DFT results

crystal  space group  method  result
ZrTeSeS  P21/m  r2SCAN+rVV10  shortest Te–Se bond length 2.57 Å; shortest Zr–S bond length 2.60 Å
ordered Cs1.5Na0.5OsO4  P-3m1  r²SCAN  shortest Os–O bond length 1.77 Å; shortest Na–O bond length 2.51 Å; shortest Cs–O bond length 2.93 Å
RaGeN2  Cmce  r²SCAN  shortest Ge–N bond length 1.85 Å; shortest Ra–N bond length 2.84 Å
Sc4Ta2Sn3C3  C2/c  r²SCAN  shortest Ta–C bond length 2.15 Å; shortest Sc–C bond length 2.30 Å; shortest Sc–Sn bond length 3.05 Å
K2TeO2F4  I4/m  r²SCAN  shortest Te–O bond length 1.81 Å; shortest Te–F bond length 1.94 Å; shortest K–F bond length 2.82 Å
Ti8C4O3N  R-3m  r²SCAN  shortest Ti–C bond length 2.09 Å; shortest Ti–N bond length 2.16 Å; shortest Ti–O bond length 2.21 Å
CaBi2S4  Pnma  r2SCAN+rVV10  shortest Bi–S bond length 2.67 Å; shortest Ca–S bond length 2.90 Å
Li4CuO3  Cc  r²SCAN  shortest Cu–O bond length 1.82 Å; shortest Li–O bond length 1.88 Å
Na2ZnSi2O6  C2/c  r²SCAN  shortest Si–O bond length 1.61 Å; shortest Zn–O bond length 1.94 Å; shortest Na–O bond length 2.27 Å
UNi5Ge3  Pnma  r²SCAN  shortest Ni–Ge bond length 2.32 Å; shortest U–Ni bond length 2.94 Å
La3MgIn3  C2/m  r²SCAN  shortest Mg–In bond length 2.87 Å; NN In–In separation 2.90 Å; shortest La–In bond length 3.37 Å
Cu2O(PO4)  Pnnm  r²SCAN  shortest P–O bond length 1.52 Å; shortest Cu–O bond length 1.83 Å
NaAgPb2I6  R3  r2SCAN+rVV10  shortest Ag–I bond length 3.03 Å; shortest Na–I bond length 3.12 Å; shortest Pb–I bond length 3.20 Å
TlTiHF6  P1  r²SCAN  shortest H–F bond length 1.07 Å; shortest Ti–F bond length 1.79 Å; shortest Tl–F bond length 2.79 Å
SrBiGaO5  C2/c  r²SCAN  shortest Ga–O bond length 1.85 Å; shortest Bi–O bond length 2.06 Å; shortest Sr–O bond length 2.43 Å
CaPtGa  Pnma  r²SCAN  shortest Pt–Ga bond length 2.59 Å; shortest Ca–Pt bond length 2.98 Å